crystal, case, functional, remark, "average formation energy per adsorbed species at 5.2 per square nanometre, referred to solid rhodium and the gases CH4 and H2 [eV]"
adsorbed RhCp on the Rh(100) surface, simulation cell of 1.16 nm² in the surface plane, rev-vdW-DF2, not checked against measurements; at best metastable in rev-vdW-DF2, 5.25